DFT results

Formula & Symmetry & Case & Method & Length of lattice vector a [angstrom] & Lattice constant b [angstrom] & c [angstrom] & Volumetric mass density [g/cm^3] & Average nearest-neighbor distance [angstrom] & min. Au–1NN distance [angstrom] \\
\hline
AuInSn & Amm2 & uniaxial strain ε = -1% along [001] & r2SCAN & 4.739 & 9.314 & 13.26 & 9.772 & 2.849 & 2.835 \\